Ca₆VO₈ (Fm3̄m, cubic) | r²SCAN | K0 116 GPa
MgAs2O6 (P-31m) | r²SCAN | K0 152 GPa
AcIr2In2 (I4/mmm) | r2SCAN+rVV10 | K0 120 GPa
LiBaCu4V3O13 (P21/m) | r2SCAN+U | K0 95 GPa
TbZrB₄ (P6/mmm, hexagonal) | r²SCAN | K0 203 GPa
YPb₂ (I4₁/amd, tetragonal) | r²SCAN | K0 57 GPa
Ba₂VN₃ (Cmce, orthorhombic) | r²SCAN | K0 80 GPa
Rb₃Au₃Sb₂ (R3̄m, rhombohedral) | r²SCAN | K0 19 GPa
Mo3Ru (Pm-3n) | r²SCAN | K0 285 GPa
huntite-type GdGa₃(BO₃)₄ | r²SCAN | K0 195 GPa
NbRu₅ (Cmmm, orthorhombic) | r²SCAN | K0 294 GPa
beta-Ag₂MoO₄ | r²SCAN | K0 84 GPa